Calculated properties

crystal & symmetry & case & functional & remark & result \\
\hline
Pb2CoWO6 & C2/m & V substituting for W, 1 in 4 & GGA-PBEsol & not the ground state & average DOS within approximately ±0.4 eV of the Fermi level 0.357 states/eV per atom; spin polarization near the Fermi level -84.13 %; net μ_spin per cell 13 Bohr magnetons; max. atomic spin moment ms 2.678 Bohr magnetons \\
Pt₈Y₂P & No. 8 & Oᵢ⁰, 33-atom cell & HSE & - & average DOS within approximately ±0.4 eV of the Fermi level 0.331 states/eV per atom \\
Al₃Ag₈ & No. 12 & - & GGA-PBEsol & - & average DOS within approximately ±0.4 eV of the Fermi level 0.267 states/eV per atom \\
Ta8Ir8Al15Pb & I4mm & - & MS-B86bl & - & average DOS within approximately ±0.4 eV of the Fermi level 0.289 states/eV per atom \\
Ni₅Pt₅Co₂Fe₄ & No. 38 & - & r²SCAN & - & average DOS within approximately ±0.4 eV of the Fermi level 0.559 states/eV per atom; spin polarization near the Fermi level -43.58 %; max. atomic spin moment ms 3.336 Bohr magnetons \\
Y₃MgBa₃Se₈ & No. 166 & P_Se (6-fold site), 1 in 16 & r2SCAN+SOC & - & average DOS within approximately ±0.4 eV of the Fermi level 0.165 states/eV per atom \\
Hf4GeSi & P4/mcc & V substituting for Hf, 1 in 16 & optPBE-vdW & - & average DOS within approximately ±0.4 eV of the Fermi level 0.472 states/eV per atom \\
Al₂Ga₄Ca₃ & No. 12 & Cᵢ⁰, 27-atom cell & LDA & - & average DOS within approximately ±0.4 eV of the Fermi level 0.394 states/eV per atom \\